DFT results

Within rev-vdW-DF2, SbPS (No. 129) is found to have a computed band gap of 0.00 eV. Within WC, Sr2Pt4AgSb3 (P-4m2) is found to have a computed band gap of 0.00 eV. Ba₂SnO₂Se₂ (No. 11) was studied in HSEsol, where its computed band gap equals 2.46 eV. ordered Rb₀.₅NaLi₁.₅P (No. 166) was studied in HSE06 hybrid DFT, where its computed band gap equals 1.60 eV. Within HSEsol, AlB₃N₂As₂ (No. 25) is found to have a computed band gap of 0.28 eV. Within HSE06 hybrid DFT, Sc₂Co₃Fe (No. 194) is found to have a computed band gap of 0.00 eV. Within DFT-LDA, CoNiGe₂Si₂ (No. 160) (+3% biaxial strain in the (0001) plane) is found to have a computed band gap of 0.00 eV. Ag₅Se₂Cl (No. 12) was studied in DFT (PBEsol) (remark: doubtful: it relaxed to a cell whose proportions differ from the given one's by over 8%), where its computed band gap equals 0.63 eV. C₁₂H₂₄P₂Te₂ (No. 2) was studied in MS-PBEl (remark: doubtful: the cells may differ in a second way, such as a distortion that only some of them made, so their differences needn't come from the stated change), where its computed band gap equals 0.00 eV. ordered Hf₀.₅Zr₁.₅PbAs (No. 187) was studied in HSE06 hybrid DFT, where its computed band gap equals 0.00 eV. Within SCAN, ordered SrTe₀.₇₅S₀.₂₅ (No. 221) is found to have a computed band gap of 2.26 eV. C₁₀H₈N₂S₂ (No. 14) (at 1 GPa) was studied in r2SCAN+D3(BJ), where its computed band gap equals 2.82 eV. Within r2SCAN meta-GGA, ordered Pb₂MgSe₂.₅Te₀.₅ (No. 164) (+2.4% biaxial strain in the (11-20) plane, other dimensions held) is found to have a computed band gap of 0.73 eV. Within HSEsol, SrLaPt₂P₂ (No. 164) (+1% biaxial strain in the (0001) plane) is found to have a computed band gap of 0.00 eV. Within B3PW91, Pb₅HgSe₆ (No. 12) (+1.5% biaxial strain in the (001) plane) is found to have a computed band gap of 1.03 eV. Within HSEsol, Mn₂Fe₂CoNi₃ (No. 69) is found to have a computed band gap of 0.00 eV. C₁₈H₁₄O₂S₂ (No. 2) (at 2 GPa) was studied in SCC-DFTB+LJ (tight binding), where its computed band gap equals 1.25 eV. Li2Ti7Nb6O30 (P3) (-4.5% uniaxial strain along [1-100], other dimensions held) was studied in DD-PBE0, where its computed band gap equals 4.14 eV. Within r2SCAN-L, La2PdAs2 (P63/mmc) (at 1.5 GPa) is found to have a computed band gap of 0.00 eV. Within HSE12s, HfAlNbN3 (P3m1) is found to have a computed band gap of 0.00 eV. Within DFT (PBEsol), In₇N₃P₃As (No. 44) is found to have a computed band gap of 0.00 eV. ScAuPb₅ (No. 123) was studied in r2SCAN+SOC, where its computed band gap equals 0.00 eV. Within HSE06 hybrid DFT, PbBiPO6 (P312) (on the lattice of BaBiPO6) is found to have a computed band gap of 2.49 eV. PbSi₂ (No. 156) was studied in SCAN, where its computed band gap equals 0.00 eV.